DFT-PBEsol run on Ge-doped, O-deficient polar orthorhombic Pca2_1 Hf₀.₅Zr₀.₅O₂ with Ge on 6.25% of cation sites and uncompensated vacancies on 1.56% of O sites, zero stress, single Hf₁₅Zr₁₅Ge₂O₆₃ SQS cell, homogeneous polarization switching with polar and spacer layers interchanged (remark: not checked against measurements; another path to the same state is lower) finished: ferroelectric switching barrier = 81.2 meV per formula unit
HISS + transition-state theory with r²SCAN prefactors run on O vacancy in low-density a-InGaZnO₄ (density 4.75 g/cm³), simulation cell of 168 atoms, sample ID 7 (remark: a learned potential made the glass; not checked against measurements) finished: log10 of the defect diffusion coefficient in cm²/s for charge state +2 at 100 °C = -26.1, log10 of the defect diffusion coefficient in cm²/s for charge state +2 at 200 °C = -21.3, log10 of the defect diffusion coefficient in cm²/s for charge state +2 at 300 °C = -18.1, log10 of the defect diffusion coefficient in cm²/s for charge state +2 at 400 °C = -15.9
rev-vdW-DF2 run on CHCHCHC adsorbed on Al/Ir-terminated IrAl(110) finished: minimum adsorbate–surface C–Ir distance = 1.97 Å, minimum adsorbate–surface C–Al distance = 2.13 Å, longest C-C bond length in the adsorbate = 1.42 Å, longest intra-adsorbate C-H bond length = 1.10 Å
ωB97X-D3(BJ) run on gas-phase ligand-exchange TS for SiCl₄ + Zn(C₂H₅)₂ → SiCl₃CH₂CH₃ + Zn(C₂H₅)Cl, singlet PES finished: length of the developing zinc–chlorine bond = 2.64 Å, Mayer bond order of the incipient Zn···Cl bond = 0.21
r²SCAN+rVV10 run on free-standing HfO₂ slab (parent phase: tetragonal P42/nmc, orientation: (110), cation layers: 8), indices w.r.t. 3.6×3.6×5.2 Å cell, O swapped for 2 F on both sides, 2× per side per 26 Å² (remark: not checked against measurements; it may have no barrier to the lower form; only metastable) finished: mean cation–anion bond length in cation layer 7 (numbered from the higher-vacuum-level side) = 2.127 Å, mean cation–anion bond length in cation layer 8 (numbered from the higher-vacuum-level side) = 2.085 Å
DFT (r2SCAN) run on amorphous In-Zn-O with In:Zn = 1:5, Zn atom (bonded to 4 O; 2.61 Å from the defect) at an O vacancy holding one H (charge +1; as H on metal; the missing O was bonded to 1 In and 4 Zn; nearest metals Zn at 1.8 Å, Zn at 2.2 Å, In at 2.2 Å, Zn at 2.6 Å and Zn at 2.7 Å) (remark: such values missed their lab check; a learned potential made the glass) finished: zinc-67 quadrupolar coupling C_Q = 31.0 MHz, asymmetry parameter of the nuclear quadrupole interaction = 0.66
DFT-PBEsol run on anion-doped polar o-Hf₀.₅Zr₀.₅O₂ with 3.12% of the anion sites occupied by N and 1.56% of the O sites vacant as charge compensation, 0 GPa, Hf₁₆Zr₁₆O₆₁N₂ quasirandom supercell, single configuration, single domain, 1-axis on the long axis, 3-axis on the polarization vector as defined from cubic fluorite (remark: not checked against measurements) finished: e33 = -1.10 C m⁻², e31 = -1.26 C m⁻², e32 = -1.38 C m⁻², e15 = -0.18 C m⁻², e24 = 0.70 C m⁻²
r²SCAN+rVV10//rev-vdW-DF2 run on Rh(211) with adsorbed Al(CH₃)F₂ (remark: the same calculation in rev-vdW-DF2 missed its lab check; some starts fell apart, so it may be short-lived; the slab's lower magnetic state isn't used) finished: adsorption energy (negative values indicate binding) = -2.30 eV, formation energy referenced to solid Al and gas-phase CH₄, HF and H₂ = -4.32 eV
DD-RSH-CAM run on GeSi3 [P-4m2], K on Ge's site, an ordered alloy finished: nearest-neighbor K-Si distance (charge state +1) = 2.94 Å, distance of the K atom from the lattice site, charge +1 = 1.19 Å, nearest-neighbor K-Si distance (charge state 0) = 2.93 Å, distance of the K atom from the lattice site, charge 0 = 1.11 Å, nearest-neighbor K-Si distance (charge state -1) = 3.04 Å, distance of the K atom from the lattice site, charge -1 = 1.11 Å
a collision-limit estimate on ωB97M-V//PBE0-D3(BJ) run on gas-phase reaction SnMe3Ph → SnMe3 + Ph (remark: not checked against measurements) finished: upper-limit estimate of log10(k∞ / s⁻¹) at T = 200 °C = -18.1, upper-limit estimate of log10(k∞ / s⁻¹) at T = 300 °C = -11.7, upper-limit estimate of log10(k∞ / s⁻¹) at T = 400 °C = -7.1
DFT (r2SCAN) run on amorphous In-Ga-Zn oxide (In:Ga:Zn = 4:2:3), Ga atom (neighbours O at 1.82, 1.87 and 1.94 Å; nearest metal Zn at 2.88 Å; 1.89 Å from the defect) with the most spin in its sphere at an O vacancy (charge +1; the missing O was bonded to 1 In, 1 Ga and 1 Zn; nearest metals Ga at 1.9 Å, Zn at 2.3 Å, In at 2.6 Å, Zn at 3.0 Å and In at 3.5 Å) (remark: a learned potential made the glass; it may ionize in a larger cell; this form is never the stable one in HSE06) finished: local s spin magnetization inside the PAW sphere = 0.145 electrons, atomic p spin population (PAW sphere) = 0.128 electrons, l = 2 spin population in the atom's PAW augmentation sphere = 0.000 electrons
r²SCAN+rVV10 run on Cl-terminated Si(110), band of the Si-Cl stretch of Cl bonded to Si (one mode per cell) at the reacting site before the step H(g) + Cl* → HCl(g) (at a surface Si atom), cell area 1.3 nm² finished: average length of the bonds undergoing the stretching vibration = 2.047 Å, Cartesian IFC between the bonded atoms in the bond direction = 15.4 eV/Å²